Computed values

Q: What does DFT-r2SCAN give for rhombohedral Mg2Ni3Ga [#166]?
A: The formation energy is -0.33 eV/atom.

Task: estimate the DFT-r2SCAN result for Y4SnC2S [P-6m2].
Answer: formation energy -1.09 eV/atom

Task: estimate the r2SCAN+rVV10 result for hexagonal La3AuSiSe7 [#173].
Answer: formation energy -1.68 eV/atom

Task: estimate the DFT-r2SCAN result for cubic Ba4BiSn3O12 [#229].
Answer: formation energy -2.32 eV/atom

Task: estimate the r2SCAN+rVV10 result for monoclinic C15H18O3S2 [#9].
Answer: formation energy -0.14 eV/atom

Q: What does r2SCAN+rVV10 give for monoclinic Pb2Cl3F [#12]?
A: The formation energy is -1.68 eV/atom.

Task: estimate the r2SCAN+rVV10 result for RbAgTiTe3 [P21/m].
Answer: formation energy -0.80 eV/atom

Q: What does DFT-r2SCAN give for Ca2Zn2P3 [C2/m]?
A: The formation energy is -0.96 eV/atom.